1. bare Ir(111), surface Ir atom (bonded to 9 Ir, and to Al of the adsorbate; level with the adsorbate-free surface's top heavy atom) beside intact adsorbed Al(NMe2)3, coverage 0.98 per nm²: RPBE ΔSCF on r2SCAN+rVV10 geometries (remark: its lab check passed, but had no case like this) Ir 4f7/2 binding energy (referenced to the Fermi level, calibrated to one measured line) 60.29 eV, XPS chemical shift of Ir 4f7/2 from the substrate component -0.52 eV